{"formula": "UCuGe", "sg": "P-6m2", "xc": "LDA", "magnetic moment per atom [Bohr magnetons per atom]": 0.74}
{"formula": "BaGeOsO6", "sg": "P312", "xc": "PBEsol", "C33 [GPa]": 92.01, "C44 [GPa]": 28.19, "ν (Hill average)": 0.336, "isotropic aggregate VP [km s⁻¹]": 4.668, "speed of sound (shear waves, polycrystal) [km s⁻¹]": 2.321, "elastic Debye temperature θD [K]": 319.2}
{"formula": "Pt5NiGe3", "sg": "Cm", "case": "neutral Ge vacancy (next to 2 Ni and 7 Pt), 27-atom cell", "xc": "r2SCAN", "mean radial shift ⟨Δr⟩ of the defect's first neighbours (negative if inward) [Å]": -0.133, "largest displacement of a host atom [Å]": 0.308}
{"formula": "CsPO2H2(1 0 0)", "sg": "Pnma", "case": "12.7 Å thin film", "xc": "v2-sregTM", "ionization potential [eV]": 5.74}
{"formula": "Ag2Al2S3Se", "sg": "C2", "case": "substitutional Cd impurity at the Ag site, 1/8 substitution", "xc": "r2SCAN", "lattice parameter along the a axis [Å]": 11.90, "b-axis lattice constant [Å]": 5.749, "cell parameter along the c axis [Å]": 5.918, "mean dopant–neighbour distance over the 4 closest atoms [Å]": 2.742, "ΔV_atom/V_atom [%]": 0.822}
{"formula": "BaYNO", "sg": "Pca21", "case": "(100) surface, 10.7 Å film", "xc": "HSE06", "γ_surf [J/m^2]": 0.83}
{"formula": "Zr4InGeN2", "sg": "P-6m2", "case": "(11-20) surface, 8.1 Å film", "xc": "MACE-MPA-0 (machine-learned potential)", "γ_surf [J/m^2]": 1.55}
{"formula": "Pb4SSe2Te", "sg": "Cmmm", "case": "neutral Pb-on-Te antisite, 32 atoms per supercell", "xc": "r2SCAN", "mean radial shift ⟨Δr⟩ of the defect's first neighbours (negative if inward) [Å]": -0.001, "largest displacement of a host atom [Å]": 0.048}
{"formula": "Pt3Al", "sg": "P4/mbm", "case": "substitutional Li impurity at the Al site, 1/8 substitution", "xc": "SG4", "N(E) within ~0.4 eV of EF [states/eV per atom]": 0.592}
{"formula": "Ba2Cu2BiS5(0 1 0)", "sg": "C2/m", "case": "8.1 Å thin film", "xc": "HSE06", "remark": "doubtful: it includes the strain energy of another functional's geometry", "γ_surf [J/m^2]": 0.42}
{"formula": "WRu2Zn", "sg": "Fm-3m", "case": "neutral vacancy on the W sublattice, 32-site supercell, all Δμ = 0 relative to the elemental phases", "xc": "r2SCAN+D3(BJ)", "formation enthalpy [eV]": 4.13}
{"formula": "Pb4GeTe5(11-20)", "sg": "R-3m", "case": "4.5 Å thin film", "xc": "HSE06", "electron affinity (EA) [eV]": 3.49}